Computed values

Compound & Symmetry & System & Theory & Remark & Result \\
\hline
zircon-type ZrSiO₄ & - & Si-site Li & r2SCAN with HSE06 band edges + a polaron self-interaction correction & an unsure finite-size correction; such peaks were too low in GaN & emission peak if radiative (electron capture at charge -2) 2.76 eV \\
cubic strontium titanate & - & Mn interstitial & r2SCAN with HSE06 band edges & a lower state may be missing; such peaks were too low in GaN & emission peak if radiative (hole capture at charge +2) 1.84 eV \\
zinc-blende ZnS & - & Si interstitial & r2SCAN with HSE06 band edges & a lower state may be missing; such peaks were too low in GaN & emission peak if radiative (hole capture at charge 0) 1.02 eV \\
tetragonal germanium dioxide & - & Ge-site Ni & r2SCAN with HSE06 band edges & such peaks were too low in GaN; this method missed its lab check on levels & emission peak if radiative (hole capture at charge -1) 1.18 eV \\
In3AlAs4 & P-43m & Bi on In's site, an ordered alloy & r2SCAN+rVV10 with HSE06 band edges & such peaks were too low in GaN & emission peak if radiative (hole capture at charge 0) 0.58 eV \\
ordered Ga₀.₅Al₀.₅Sb & No. 115 & Mo interstitial, atomically ordered alloy & r2SCAN+rVV10 with HSE06 band edges & a lower state may be missing; such peaks were too low in GaN & emission peak if radiative (electron capture at charge +1) 0.52 eV \\
ordered ZnSe₀.₂₅S₀.₇₅ & No. 215 & Al interstitial, atomically ordered alloy & r2SCAN with HSE06 band edges & a lower state may be missing; the guest may have taken a host atom's site; such peaks were too low in GaN & emission peak if radiative (hole capture at charge +1) 1.11 eV \\
zinc-blende boron phosphide & - & B-site Au & r2SCAN with HSE06 band edges & such peaks were too low in GaN & emission peak if radiative (electron capture at charge +1) 1.14 eV \\
ordered In₀.₂₅Al₀.₇₅As & No. 215 & Ru interstitial, atomically ordered alloy & r2SCAN with HSE06 band edges & a lower state may be missing; such peaks were too low in GaN & emission peak if radiative (electron capture at charge +1) 1.05 eV \\
ferroelectric lithium tantalate & - & Li-site Fe & r2SCAN with HSE06 band edges & such peaks were too low in GaN; this method missed its lab check on levels & emission peak if radiative (hole capture at charge +1) 2.37 eV \\
InAl3P4 & P-43m & Co on Al's site, an ordered alloy & r2SCAN with HSE06 band edges & such peaks were too low in GaN; this method missed its lab check on levels & emission peak if radiative (electron capture at charge 0) 1.37 eV \\
wurtzite CdS & P63mc & interstitial Pd & r2SCAN+rVV10 with HSE06 band edges & a lower state may be missing; such peaks were too low in GaN & emission peak if radiative (electron capture at charge +1) 1.01 eV \\
MgZn3Se4 & P-43m & As on Zn's site, an ordered alloy & r2SCAN with HSE06 band edges & such peaks were too low in GaN & emission peak if radiative (hole capture at charge 0) 0.87 eV \\
ordered Ga₀.₂₅Al₀.₇₅P & No. 215 & Al-site Hf, atomically ordered alloy & r2SCAN with HSE06 band edges + a polaron self-interaction correction & such peaks were too low in GaN; this method missed its lab check on levels & emission peak if radiative (hole capture at charge 0) 1.64 eV \\
fluorite ceria & - & Ce-site Cr & r2SCAN with HSE06 band edges & a charge may not be stable; such peaks were too low in GaN; this method missed its lab check on levels & emission peak if radiative (hole capture at charge 0) 0.87 eV \\
ordered Mg₀.₇₅Cd₀.₂₅Te & No. 215 & Mg-site Cr, atomically ordered alloy & r2SCAN+rVV10 with HSE06 band edges & such peaks were too low in GaN; this method missed its lab check on levels & emission peak if radiative (hole capture at charge -1) 1.67 eV \\